| Formula | Space group | System | Method | Remark | Result |
|---|---|---|---|---|---|
| Sc5N4P | I4/m | (001) surface, 9.5 Å film | DFT-LDA | doubtful | density of states within about 0.2 eV of the Fermi level 0.024 states/eV per atom |
| Hf2Pd (110) surface | I4/mmm | film 4.6 angstroms in thickness | DFT (PBE) | - | density of states within about 0.2 eV of the Fermi level 1.227 states/eV per atom |
| Fe2CoPt | Immm | - | DFT (PBE) | - | density of states within about 0.2 eV of the Fermi level 0.947 states/eV per atom; mean Fermi velocity 2.794 10⁵ m/s; spin polarisation near the Fermi level -70.24 %; largest spin moment on one atom 2.813 μB |
| Co3Al4 | Cm | - | DFT (PBEsol) | - | density of states within about 0.2 eV of the Fermi level 0.632 states/eV per atom |
| SnSi2 (110) surface | I4/mmm | film 9.4 angstroms in thickness | vdW-DF-cx | doubtful: the k-mesh, or the interpolation on it, may be too coarse | density of states within about 0.2 eV of the Fermi level 0.476 states/eV per atom |
| NiCuAl2 | P4/mmm | (110) surface, 8.3 Å film | DFT (PBE) | - | density of states within about 0.2 eV of the Fermi level 0.376 states/eV per atom |
| W2CoB2 (100) surface | Immm | film 4.7 angstroms in thickness | DFT-LDA | - | density of states within about 0.2 eV of the Fermi level 0.850 states/eV per atom |
| Li2AgCd | - | (110) film, about 9 Å thick, with Au for the outermost Ag | vdW-DF-C09 | - | density of states within about 0.2 eV of the Fermi level 0.487 states/eV per atom |
| HfTa2C3 | I4/mmm | - | DFT (PBEsol) | - | density of states within about 0.2 eV of the Fermi level 0.287 states/eV per atom |
| Ir3Pt (0001) surface | P63/mmc | film 4.5 angstroms in thickness | r2SCAN meta-GGA | - | density of states within about 0.2 eV of the Fermi level 1.187 states/eV per atom |
| ScGa | Pm-3m | (110) surface, 4.7 Å film | r2SCAN meta-GGA | - | density of states within about 0.2 eV of the Fermi level 0.969 states/eV per atom |
| NiAg3 (111) surface | Pm-3m | film 6.9 angstroms in thickness | DFT (PBEsol) | doubtful | density of states within about 0.2 eV of the Fermi level 0.479 states/eV per atom |
| LiAu3 | - | (111)-oriented film, about 9 Å thick, with palladium in place of the outermost gold | DFT-LDA | - | density of states within about 0.2 eV of the Fermi level 0.376 states/eV per atom |
| HfMoC (11-20) surface | P3m1 | film 7.8 angstroms in thickness | DFT (PBE) | - | density of states within about 0.2 eV of the Fermi level 0.780 states/eV per atom |
| Pt2GeSi | Pmma | - | r2SCAN meta-GGA | - | density of states within about 0.2 eV of the Fermi level 0.149 states/eV per atom |
| W2GeSi3 | Amm2 | (010) surface, 9.1 Å film | DFT (PBE) | doubtful | density of states within about 0.2 eV of the Fermi level 0.473 states/eV per atom |